indium gallium zinc oxide (InGaZnO$_4$) (space group P2/m), oxygen–indium divacancy (V$_{\mathrm{O}}$–V$_{\mathrm{In}}$), Ga and Zn ordered in rows, charge 0, spin 1/2, on the In site with 6 O at a mean 2.19 Å and the O site with 3 In and 1 Zn at a mean 2.12 Å, about Cs symmetry, nucleus: Zn with 5 O at 1.97 to 2.20 Å, 2.02 Å from the atom with the most spin; r2SCAN on HSE06 geometries (remark: the isotropic part lacks core polarization); a$_{iso}$(⁶⁷Zn) -26.6 MHz; ⁶⁷Zn anisotropic hyperfine constant b (A∥ = a + 2b) 4.18 MHz
B4 zinc(II) oxide, vacancy-copper pair (V$_{\mathrm{Zn}}$–Cu$_{\mathrm{Zn}}$), charge -2, spin 1/2, about Cs symmetry, nucleus: Zn with 4 O at 1.95 to 1.98 Å, 3.23 Å from the atom with the most spin, mean of 2 alike; PBEsol on HSE06 geometries (remark: the isotropic part lacks core polarization); a$_{iso}$(⁶⁷Zn) -1.02 MHz; ⁶⁷Zn anisotropic hyperfine constant b (A∥ = a + 2b) 0.09 MHz